DFT results

Task: estimate the DFT (r2SCAN) result for GeSi3O8 (space group P3221).
Answer: one-dimensional root-mean-square displacement of oxygen at 0 K 6.0 pm, one-dimensional root-mean-square displacement of oxygen at 300 K 10.6 pm, one-dimensional root-mean-square displacement of silicon at 0 K 4.3 pm, one-dimensional root-mean-square displacement of silicon at 300 K 7.9 pm, one-dimensional root-mean-square displacement of germanium at 0 K 3.7 pm and one-dimensional root-mean-square displacement of germanium at 300 K 7.9 pm

Task: estimate the DFT (r2SCAN) result for α-magnesium sulphate.
Answer: one-dimensional root-mean-square displacement of oxygen at 0 K 5.7 pm, one-dimensional root-mean-square displacement of oxygen at 300 K 8.6 pm, one-dimensional root-mean-square displacement of magnesium at 0 K 5.3 pm, one-dimensional root-mean-square displacement of magnesium at 300 K 8.1 pm, one-dimensional root-mean-square displacement of sulfur at 0 K 3.9 pm and one-dimensional root-mean-square displacement of sulfur at 300 K 6.6 pm

Task: estimate the DFT (r2SCAN) result for the francium palladium chloride Fr2PdCl6 (space group Fm-3m).
Answer: one-dimensional root-mean-square displacement of chlorine at 0 K 6.1 pm, one-dimensional root-mean-square displacement of chlorine at 300 K 15.1 pm, one-dimensional root-mean-square displacement of palladium at 0 K 4.0 pm, one-dimensional root-mean-square displacement of palladium at 300 K 12.5 pm, one-dimensional root-mean-square displacement of francium at 0 K 4.2 pm and one-dimensional root-mean-square displacement of francium at 300 K 14.8 pm

Q: What does DFT (r2SCAN) give for InGe2TaO8 (space group I-4m2)?
A: The one-dimensional root-mean-square displacement of tantalum at 0 K is 2.5 pm and the one-dimensional root-mean-square displacement of tantalum at 300 K is 5.0 pm.

Q: What does DFT (r2SCAN) give for BeSiP2 (space group I-42d)?
A: The one-dimensional root-mean-square displacement of beryllium at 0 K is 6.6 pm, the one-dimensional root-mean-square displacement of beryllium at 300 K is 8.4 pm, the one-dimensional root-mean-square displacement of silicon at 0 K is 4.6 pm, the one-dimensional root-mean-square displacement of silicon at 300 K is 7.0 pm, the one-dimensional root-mean-square displacement of phosphorus at 0 K is 4.6 pm and the one-dimensional root-mean-square displacement of phosphorus at 300 K is 7.0 pm.

Task: estimate the DFT (r2SCAN) result for KMgBr2Cl (space group P21/m).
Answer: one-dimensional root-mean-square displacement of magnesium at 0 K 6.4 pm, one-dimensional root-mean-square displacement of magnesium at 300 K 13.7 pm, one-dimensional root-mean-square displacement of chlorine at 0 K 7.1 pm, one-dimensional root-mean-square displacement of chlorine at 300 K 18.0 pm, one-dimensional root-mean-square displacement of potassium at 0 K 7.0 pm and one-dimensional root-mean-square displacement of potassium at 300 K 17.3 pm

Task: estimate the DFT (r2SCAN) result for SbSiTe3 (space group R-3).
Answer: one-dimensional root-mean-square displacement of silicon at 0 K 5.2 pm, one-dimensional root-mean-square displacement of silicon at 300 K 11.9 pm, one-dimensional root-mean-square displacement of antimony at 0 K 4.4 pm, one-dimensional root-mean-square displacement of antimony at 300 K 13.3 pm, one-dimensional root-mean-square displacement of tellurium at 0 K 4.3 pm and one-dimensional root-mean-square displacement of tellurium at 300 K 12.6 pm

Task: estimate the DFT (r2SCAN) result for CuAu-ordered Ga2AsP.
Answer: one-dimensional root-mean-square displacement of phosphorus at 0 K 4.7 pm, one-dimensional root-mean-square displacement of phosphorus at 300 K 8.0 pm, one-dimensional root-mean-square displacement of gallium at 0 K 4.2 pm, one-dimensional root-mean-square displacement of gallium at 300 K 8.6 pm, one-dimensional root-mean-square displacement of arsenic at 0 K 3.9 pm and one-dimensional root-mean-square displacement of arsenic at 300 K 8.0 pm